Task: estimate the r²SCAN+rVV10 result for zinc-blende-type GaN alloyed with Li and Nb at cation fractions of 16.7% and 16.7%, respectively (stress-free, one quasi-random Ga32Li8Nb8N48 cell).
Answer: effective coordination number of Ga 3.8, mean interatomic distance from Ga to its bonded neighbors 1.941 angstrom, effective coordination number of Nb 3.9, mean interatomic distance from Nb to its bonded neighbors 1.943 angstrom, effective coordination number of Li 3.7 and mean interatomic distance from Li to its bonded neighbors 2.034 angstrom

Q: What does rev-vdW-DF2 with spin-orbit coupling give for a 5-layer stack of H-MoTe2 in AbA BcB AbA CaC AbA stacking (sites lettered from the bottom, anions in capitals) (remark: not checked against measurements)?
A: The valence-band maximum (VBM) at K vs. vacuum above the slab is -4.898 eV, the share of the VBM partial charge density in layer 1 from the bottom is 2 %, the share of the VBM partial charge density in layer 2 from the bottom is 96 %, the share of the VBM partial charge density in layer 3 from the bottom is 2 %, the share of the VBM partial charge density in layer 4 from the bottom is 0.00 % and the share of the VBM partial charge density in layer 5 from the bottom is 0.00 %.

Task: estimate the rev-vdW-DF2//r²SCAN+rVV10 result for the etch step (*O)3Si(OH) + HF(g) + NH3(g) → (*O)3SiF + H2O(g) + NH3(g) (HF replacing OH, with NH3 as the proton's relay) on non-crystalline SiO2 with free OH at an areal density of 1.4 nm⁻² (at the Si that starts bonded to O at 1.62, O at 1.64, O at 1.64 and O at 1.66 Å, whose 1.62 Å bond breaks, 1.45 nm² cell) (remark: not checked against measurements; one patch of a glass that a learned potential made; one site of one small amorphous model; the surface is metastable, as it has a lower form).
Answer: energy change on co-adsorbing the two unreacted molecules (negative means bound) -1.98 eV

Q: What does LAK on r²SCAN geometries give for an In atom (with a share of the trapped electrons; neighbours O at 2.08, 2.13 and 2.18 Å; nearest metal In at 2.92 Å; 1.67 Å from the defect) at an O vacancy (charge 0; the missing O was bonded to 4 In; nearest metals In at 1.7 Å, In at 2.1 Å, In at 2.1 Å, In at 2.3 Å and Ga at 3.3 Å) in amorphous In-Ga-Zn-O (In:Ga:Zn = 3:2:1) (remark: such values missed their lab check, which had only other elements; a learned potential made the glass)?
A: The ¹¹⁵In C_Q is -227 MHz and the EFG asymmetry parameter η is 0.54.

Task: estimate the harmonic transition-state theory on RPBE//rev-vdW-DF2 result for the reaction AlH2Br* → AlH2* + Br* on Al-terminated D023-ZrAl3(110).
Answer: log10 of the forward rate constant in s⁻¹ at 200 °C 9.8, log10 of the forward rate constant in s⁻¹ at 300 °C 10.4, log10 of the forward rate constant in s⁻¹ at 400 °C 10.7, lg(k_rev/s⁻¹) at 300 °C, site-normalised, unit coverages 10.8 and common logarithm of the reaction probability per molecule striking the surface from the gas at 300 °C 0.0

Task: estimate the DFT (r2SCAN) result for an O atom (bonded to 1 Ga and 2 Zn; to 1 Ga and 3 Zn without the defect; 2.84 Å from the defect) at an O vacancy holding one H (charge +1; as H on metal; the missing O was bonded to 2 Ga and 1 Zn; nearest metals Zn at 1.7 Å, Ga at 1.8 Å, Ga at 3.1 Å, Ga at 3.3 Å and Ga at 3.3 Å) in a-GaZnO (Ga:Zn = 2:1) (remark: such values missed their lab check; a learned potential made the glass).
Answer: C_Q(¹⁷O) 4.24 MHz and EFG asymmetry parameter η 0.23

Q: What does DFT (r2SCAN) give for an additional C atom in a-Ta4N5 (in one cell, at the most stable site, with nearby atoms Ta 2.09, Ta 2.16, Ta 2.16, Ta 2.19, Ta 2.19, Ta 2.23 Å away, without zero-point energy) (remark: not checked against measurements; a most stable site has a host atom moved to another place, and a lower one may have been missed; a learned potential made the glass)?
A: The per-atom solution energy at the ground-state site, relative to diamond is -0.88 eV.

Task: estimate the rev-vdW-DF2 result for Mn_5/ML-MoSe2 (ML = monolayer) (lowest form found, unreacted with the surface) (remark: the same calculation in r2SCAN+rVV10 missed its lab check; rests on an intact structure that is metastable against reacting with the surface; its magnetic state differs between methods).
Answer: cluster binding energy per atom vs. separated adatoms on the surface (positive = bound) 1.11 eV, reaction energy for cluster(N) → cluster(N−1) + isolated adatom, all adsorbed 1.87 eV, energy released per atom on forming the adsorbed cluster from free gas-phase atoms (positive if exothermic) 1.84 eV and energy cost of dividing into two surface-bound clusters with 3 and 2 atoms 2.44 eV

Task: estimate the hybrid DFT (HSE06) result for Br substituting for S (BrS) in rhombohedral moly disulfide (on the 3a site with 3 Mo neighbours at a mean 2.40 Å) (remark: a charge may not be stable; this method missed its lab check).
Answer: (0/−) charge transition level above the VBM 1.26 eV and (0/−) charge transition level below the CBM 0.04 eV

Q: What does LAK on r²SCAN geometries give for an O atom (bonded to 4 In; 3.97 Å from the defect) at an O vacancy holding two H (charge 0; as two H on metals; the missing O was bonded to 3 In; nearest metals In at 2.1 Å, In at 2.2 Å, In at 2.2 Å, In at 3.0 Å and In at 3.4 Å) in amorphous In-Ga-Zn oxide (In:Ga:Zn = 4:1:1) (remark: such values missed their lab check; a learned potential made the glass)?
A: The C_Q(¹⁷O) is 2.82 MHz.

Task: estimate the rev-vdW-DF2 result for the Rh(100) surface reaction H* + AlCl* → HCl* + Al* (remark: this method missed its lab check; freeing the products takes more than this barrier; only an estimate, as no saddle converged; a reactant or product has no intact minimum).
Answer: activation barrier with respect to the separately adsorbed reactants 1.81 eV

Task: estimate the BEEF-vdW on rescaled rev-vdW-DF2 geometries result for subsurface N interstitial at the Si-terminated PtSi(011) surface (axes b < a < c, 1.3 N atoms/nm², most stable site up to 2.37 Å deep) (remark: the same calculation in rev-vdW-DF2 missed its lab check on pure metals; a whole plane shifted sideways, so it may depend on the slab's size; reference state: metastable, as a structure with a displaced host atom lies lower).
Answer: energy with respect to surface-adsorbed N -0.26 eV